DFT results

Within PET-OMat-S (machine-learned potential), a Pb dopant on an In site in tetragonal ordered Sc₀.₇₅In₀.₂₅N (space group I4/mmm, no. 139) (site fraction 1/4) is found to have a substitution energy E_sub of 2.2 eV.

Within PBE, a S dopant on a N site (next to 3 Ge and 1 Zn) in rhombohedral ZnGeN₂ (space group R3m, no. 160) (site fraction 1/14) is found to have a substitution energy E_sub of 0.7 eV.